Calculated properties

- tetragonal Au3InSb2 in I4/mmm, tetragonal, [100]–[001] shear strain: +1.8%: SevenNet-l3i5 (machine-learned potential) energy relative to the unstrained cell 0.139 meV/atom, shear stress 0.108 GPa
- cubic Cr3Si in Fm-3m, cubic, [001] axis strained uniaxially by +1.6%: LDA (remark: doubtful) energy relative to the unstrained cell 1.303 meV/atom, uniaxial stress, positive in tension 2.279 GPa
- SiTe2 in Ibam, +1.5% biaxial strain in the (001) plane: rVV10 energy relative to the unstrained cell 1.322 meV/atom, mean in-plane stress, positive in tension 0.413 GPa
- trigonal SnSiGe2 in P3m1, trigonal, [1-100] axis strained uniaxially by +1.5%: r²SCAN energy relative to the unstrained cell 1.944 meV/atom, uniaxial stress, positive in tension 1.651 GPa
- 2H delafossite CuAlO2, under biaxial strain of -2% in the (11-20) plane: PBEsol energy relative to the unstrained cell 13.41 meV/atom, mean in-plane stress, positive in tension -10.43 GPa
- R-Nb2O5, [010] axis strained uniaxially by -2%: MACE-MPA-0+D3(BJ) (machine-learned potential) energy relative to the unstrained cell 3.170 meV/atom, uniaxial stress, positive in tension -3.496 GPa
- tetragonal LiAlI4 in I-4, tetragonal, under biaxial strain of -1.5% in the (100) plane: WC energy relative to the unstrained cell 0.686 meV/atom, mean in-plane stress, positive in tension -0.177 GPa
- rhombohedral Mo2SSeTe2 in R3m, rhombohedral, +2.4% equibiaxial strain in (0001), other strain components zero: LDA energy relative to the unstrained cell 15.99 meV/atom, mean in-plane stress, positive in tension 4.817 GPa
- tetragonal ZnAl2Se4 in I-42m, tetragonal, +2% equibiaxial strain in (110), other strain components zero: PBEsol energy relative to the unstrained cell 6.149 meV/atom, mean in-plane stress, positive in tension 2.010 GPa
- trigonal Hf2SnS2Se4 in P3m1, trigonal, [11-20] axis strained uniaxially by -1%: rVV10 energy relative to the unstrained cell 0.846 meV/atom, uniaxial stress, positive in tension -1.087 GPa
- cubic LiCaCoH6 in F-43m, cubic, under biaxial strain of +2% in the (110) plane: MACE-MPA-0 (machine-learned potential) energy relative to the unstrained cell 1.957 meV/atom, mean in-plane stress, positive in tension 1.705 GPa
- rhombohedral HfSeH2 in R-3m, rhombohedral, under biaxial strain of -2% in the (0001) plane: MACE-MPA-0+D3(BJ) (machine-learned potential) energy relative to the unstrained cell 9.017 meV/atom, mean in-plane stress, positive in tension -5.982 GPa